Calculated properties

Crystal, Functional, Remark, Result
reaction cyclo[CH(Si)CHCHCHCH]* → (Cp)* + Si* on Si-terminated ZrSi2(021) (axes c < a < b), RPBE//rev-vdW-DF2, the saddle has no imaginary mode on a rigid slab, activation barrier from the adsorbed reactant 0.49 eV
reaction Ru(C2H5)Cp(CO)2* → Ru(cyclo[CCHCHCHCH])(C2H5)(CO)2* + H* on Ru(10-11), rev-vdW-DF2, this method missed its lab check, activation barrier from the adsorbed reactant 0.27 eV; energy of the transition state relative to the gas-phase reactant -3.09 eV